Computed values

PtSTe (P3m1), (11-20) facet, 9.6 Å slab | PBE+rVV10L (remark: doubtful: it includes the strain energy of another functional's geometry) | surface energy per unit area 1.1 J m⁻²
PdPb₂ (I4/mcm), (101) facet, 4.4 Å slab | PET-OMAD-S (machine-learned potential) | surface energy per unit area 0.6 J m⁻²
ordered Ga₀.₈Al₀.₂As₀.₈Sb₀.₂ (Cm), (010) facet, 8.2 Å slab | DFT-PBEsol | surface energy per unit area 0.7 J m⁻²
Ni₃Sn (Pmmn), (100) facet, 6.3 Å slab | PET-OMat-S (machine-learned potential) | surface energy per unit area 1.4 J m⁻²
CeFeCoGe₂ (I-4m2), (100) facet, 8.0 Å slab | MACE-MPA-0 (machine-learned potential) | surface energy per unit area 1.5 J m⁻²
ordered In₀.₇₅Ga₀.₂₅P (Cm), (010) facet, 4.1 Å slab | DFT-r2SCAN | surface energy per unit area 0.6 J m⁻²
zinc blende cadmium selenide, (110) facet, 17.2 Å slab | PBEsol+D3(BJ) (remark: doubtful: it includes the strain energy of another functional's geometry) | surface energy per unit area 0.6 J m⁻²
orthorhombic tridymite (SiO2) (C2221), (110) surface, 4.4 Å film | DFT-r2SCAN (remark: doubtful: it includes the strain energy of another functional's geometry) | surface energy per unit area 0.7 J m⁻² [measured: SiO2 (phase not stated): mean surface energy 0.287 J/m²]
PdAuSn₂ (P-3m1), (10-10) facet, 14.7 Å slab | SevenNet-l3i5 (machine-learned potential) | surface energy per unit area 0.5 J m⁻²
Si₃CGe₂ (Imm2), (100) facet, 7.2 Å slab | DFT-PBEsol | surface energy per unit area 1.2 J m⁻²
PtSeTe (P3m1), (11-20) facet, 11.8 Å slab | DFT (LDA) (remark: doubtful: it includes the strain energy of another functional's geometry) | surface energy per unit area 1.1 J m⁻²
BaAg2SnS4 (I222), (001) surface, 4.2 Å film | PBEsol+D3(BJ) (remark: doubtful: it includes the strain energy of another functional's geometry) | surface energy per unit area 0.6 J m⁻²
NbWGeSi₃ (Amm2), (010) facet, 6.9 Å slab | DFT-PBEsol | surface energy per unit area 2.3 J m⁻²
Ni₂Cu₃ (C2/m), (001) facet, 7.9 Å slab | EAM (force field) | surface energy per unit area 2.9 J m⁻²
MnFePtNi (R3m), (11-20) facet, 4.0 Å slab | MACE-MPA-0 (machine-learned potential) (remark: not the ground state) | surface energy per unit area 2.0 J m⁻²
Ta₂CN (Imm2), (100) facet, 6.0 Å slab | DFT-PBEsol | surface energy per unit area 3.2 J m⁻²
VMoN₂ (P-3m1), (10-10) facet, 4.9 Å slab | DFT-r2SCAN (remark: doubtful: it includes the strain energy of another functional's geometry) | surface energy per unit area 2.2 J m⁻²
ordered Ga₀.₅Al₀.₅P₀.₅Sb₀.₅ (P3m1), (11-20) facet, 16.4 Å slab | PET-MAD-S 1.6 (machine-learned potential) | surface energy per unit area 0.4 J m⁻²
B19 WIr (Pmma), (100) surface, 6.7 Å film | PET-OMAD-S (machine-learned potential) | surface energy per unit area 3.0 J m⁻²
hexagonal close-packed palladium, (10-10) facet, 4.7 Å slab | SevenNet-l3i5 (machine-learned potential) | surface energy per unit area 1.2 J m⁻² [measured: Pd (fcc, Fm-3m): mean surface energy 2.1 J/m²]
WMo2 (C2/m), (010) surface, 8.9 Å film | SevenNet-l3i5 (machine-learned potential) | surface energy per unit area 2.8 J m⁻²
TiNbC₂ (R-3m), (11-20) facet, 7.7 Å slab | PET-OMAD-S (machine-learned potential) | surface energy per unit area 3.7 J m⁻²
InN (indium(III) nitride), (10-10) facet, 12.3 Å slab | DFT-r2SCAN (remark: doubtful: it includes the strain energy of another functional's geometry) | surface energy per unit area 1.5 J m⁻²
wurtzite CuCl (P63mc), (11-20) surface, 9.3 Å film | PET-OMat-S (machine-learned potential) | surface energy per unit area 0.0 J m⁻²
β-Ge3N4 (P63/m), (0001) surface, 4.6 Å film | PET-OMat-S (machine-learned potential) | surface energy per unit area 2.0 J m⁻²
Ta2NbC3 (P-3m1), (10-10) surface, 10.9 Å film | rev-vdW-DF2 (remark: doubtful: it includes the strain energy of another functional's geometry) | surface energy per unit area 3.8 J m⁻²
corundum-type gallium(III) oxide, (0001) facet, 13.4 Å slab | DFT-PBEsol | surface energy per unit area 1.1 J m⁻²
ordered Hf₁.₅Ti₀.₅NbN₃ (C2/m), (100) facet, 13.4 Å slab | DFT-r2SCAN (remark: doubtful: it includes the strain energy of another functional's geometry) | surface energy per unit area 1.5 J m⁻²
Li₂AgAlN₂ (Pmn2₁), (100) facet, 8.0 Å slab | PET-OMat-S (machine-learned potential) (remark: doubtful: the cells may differ in a second way, such as a distortion that only some of them made, so their differences needn't come from the stated change) | surface energy per unit area 0.7 J m⁻²
MgC₂ (magnesium acetylide) (I4/mmm), (001) facet, 16.9 Å slab | DFT (LDA) (remark: doubtful: it includes the strain energy of another functional's geometry) | surface energy per unit area 1.3 J m⁻²
PdNiSi₂ (P2₁/m), (001) facet, 11.7 Å slab | DFT-r2SCAN (remark: doubtful: it includes the strain energy of another functional's geometry) | surface energy per unit area 1.8 J m⁻²
Fe₂CoPd (P4/mmm), (110) facet, 5.7 Å slab | DFT-PBEsol | surface energy per unit area 2.3 J m⁻²